First-principles data

DFT (r2SCAN) run on α-TiAu finished: bulk modulus = 156 GPa
hybrid DFT (HSE06) run on K2Zn3Se4 [Ibam] finished: volume = 26.4 Å³/atom
DFT (r2SCAN) run on LaFe2P2 [I4/mmm] finished: volume = 16.9 Å³/atom
DFT (r2SCAN) run on perovskite ScRhO3 finished: formation energy = -2.35 eV/atom
AMSET without the carriers' screening of phonons (r2SCAN's bands fitted to HSE06's, with spin-orbit coupling) run on Mg2PbGeP4 [I-4] finished: share of polar phonons in the pure crystal's scattering of electrons at 900 K = 93 %, ratio of the best axis's peak power factor with electrons at 900 K by AMSET to the worst axis's at that doping = 1.7, peak power factor with electrons at 900 K by AMSET along the best axis = 18.0 μW/(cm K²), conductivity with 10¹⁹ electrons per cm³ at 900 K by AMSET = 42 S/cm, mobility with 10¹⁹ electrons per cm³ at 900 K by AMSET = 26 cm²/(V s)
r2SCAN+U run on Ag2ZnO4 [I4_1/amd] finished: density = 6.25 g/cm³, energy above competing phases = 99 meV/atom
DFT (r2SCAN) run on Pb2MgO5 [Cmcm] finished: net magnetic moment = 0.00 μB/atom
Boltzmann equation in r2SCAN, with Al's mass set to 120 run on CdAlSbTe [Pmn2_1], temperature: 300, mass of: Al, mass: 120.0 finished: share of the lattice thermal conductivity that is tunnelling between modes at 300 K by the Boltzmann equation in r2SCAN, with one element's mass changed = 1.23 %, share of the heat-carrying phonons' scattering that is by four-phonon collisions at 300 K by the Boltzmann equation in r2SCAN, with one element's mass changed = 14.4 %, free path beyond which half of the heat is carried at 300 K by the Boltzmann equation in r2SCAN, with one element's mass changed = 188.3 nm, lattice thermal conductivity along a at 300 K by the Boltzmann equation in r2SCAN, with one element's mass changed = 6.68 W/(m K), lattice thermal conductivity along b at 300 K by the Boltzmann equation in r2SCAN, with one element's mass changed = 4.60 W/(m K), lattice thermal conductivity along c at 300 K by the Boltzmann equation in r2SCAN, with one element's mass changed = 6.01 W/(m K)
Boltzmann equation in r2SCAN run on RuTeSe [P2_13] finished: share of the lattice thermal conductivity that is tunnelling between modes at 300 K by the Boltzmann equation in r2SCAN = 1.05 %, ratio of the best direction's lattice thermal conductivity to the worst's at 300 K by the Boltzmann equation in r2SCAN = 1.00, lattice thermal conductivity in its worst direction at 300 K by the Boltzmann equation in r2SCAN = 15.02 W/(m K), mean width of the phonons, as a share of their frequency, at 300 K by the Boltzmann equation in r2SCAN = 0.21 %, mean lattice thermal conductivity at 300 K by the Boltzmann equation in r2SCAN = 15.02 W/(m K)
r2SCAN+rVV10 run on RbHf2Se6 [Immm] finished: formation energy = -1.31 eV/atom
DFT (r2SCAN) run on Y2GaN3 [C2/c] finished: net magnetic moment = 0.00 μB/atom
r2SCAN+rVV10 run on Li5YS4 [C2/m] finished: Debye mean of the sound speeds = 4.15 km/s, highest sound speed in any direction = 6.66 km/s, lowest sound speed in any direction = 3.34 km/s, acoustic impedance of a polycrystal = 15.4 MRayl, least lattice thermal conductivity at 300 K by Cahill's model = 1.00 W/(m K)